Simulation summary

At the r²SCAN+rVV10 level, an unsupported (011) nanosheet comprising 8 cationic layers of orthorhombic Pca21-HfO2 (polarization along c, fluorine substituted for oxygen 2:1 on both surfaces, 3 O replaced per surface per 37 Å² cell) (remark: not checked against measurements) shows a layer-resolved ECoN, cation layer 7 from the positive (P+) polar surface of 7.3 and a layer-resolved ECoN, cation layer 8 from the positive (P+) polar surface of 5.8. According to r²SCAN+rVV10, a free-standing (110) film of 8 cation layers cut from polar orthorhombic (Pca21) Hf0.5Zr0.5O2 (polar axis c, Hf and Zr in alternate planes, with 1 × (3 O replaced by 2 N) on each face per 37 Å² cell) (remark: not checked against measurements) has a CN_eff (cation layer 7 from the higher-E_vac side) of 5.9 and a CN_eff (cation layer 8 from the higher-E_vac side) of 4.7.